{"compound": "Pt₃PdSi₄", "space_group": "Pm", "system": "(010) plane strained biaxially by +2.25%", "method": "LDA", "density of states within about 0.2 eV of the Fermi level [states/eV per atom]": 0.251, "mean in-plane stress, positive in tension [GPa]": 4.646}
{"compound": "Ge₂Si₃C₃Sn₂", "space_group": "R3m", "method": "r2SCAN+rVV10", "density of states within about 0.2 eV of the Fermi level [states/eV per atom]": 0.155}
{"compound": "CsCl-type TiAl", "method": "LDA", "density of states within about 0.2 eV of the Fermi level [states/eV per atom]": 1.162, "mean Fermi velocity [10⁵ m/s]": 2.706, "Drude plasma energy (mean over directions) [eV]": 4.305, "resistivity times mean free path, ρλ (mean over directions) [10⁻¹⁶ Ω m²]": 8.252}
{"compound": "Ti2TaVSi4", "space_group": "Pmmm", "system": "+1.5% uniaxial strain along [010], other dimensions held", "method": "r²SCAN", "density of states within about 0.2 eV of the Fermi level [states/eV per atom]": 0.480, "energy relative to the unstrained cell [meV/atom]": 1.649, "uniaxial stress, positive in tension [GPa]": 2.665}
{"compound": "CrNbC₂", "space_group": "P6̄m2", "method": "AM05", "density of states within about 0.2 eV of the Fermi level [states/eV per atom]": 0.582, "mean Fermi velocity [10⁵ m/s]": 3.005}
{"compound": "Hf₂VTiSi₄", "space_group": "Pm", "system": "using the Hf₂ZrTiSi₄ cell parameters", "method": "PBEsol", "density of states within about 0.2 eV of the Fermi level [states/eV per atom]": 0.526}
{"compound": "TaWSSe₃", "space_group": "P3m1", "system": "(0001) plane strained biaxially by -0.75%", "method": "PBE+D3(BJ)", "density of states within about 0.2 eV of the Fermi level [states/eV per atom]": 0.445, "energy relative to the unstrained cell [meV/atom]": 1.610, "mean in-plane stress, positive in tension [GPa]": -1.693}
{"compound": "AlB2-type VB₂", "space_group": "P6/mmm", "system": "[11̄00] axis strained uniaxially by -0.8%", "method": "PBEsol", "density of states within about 0.2 eV of the Fermi level [states/eV per atom]": 0.392, "mean Fermi velocity [10⁵ m/s]": 5.048, "energy relative to the unstrained cell [meV/atom]": 0.991, "uniaxial stress, positive in tension [GPa]": -5.295}
{"compound": "SnMoSe₄", "space_group": "P6̄m2", "method": "r2SCAN+rVV10", "density of states within about 0.2 eV of the Fermi level [states/eV per atom]": 0.170}
{"compound": "Pt₃Li", "space_group": "Pm3̄m", "method": "SCAN", "density of states within about 0.2 eV of the Fermi level [states/eV per atom]": 0.500}
{"compound": "Ti2Sn", "space_group": "P63/mmc", "method": "revPBE", "remark": "doubtful", "density of states within about 0.2 eV of the Fermi level [states/eV per atom]": 0.534}
{"compound": "W₂IrAg", "space_group": "Pmm2", "system": "external pressure of 12 GPa", "method": "PBE", "density of states within about 0.2 eV of the Fermi level [states/eV per atom]": 0.641, "mean Fermi velocity [10⁵ m/s]": 3.991}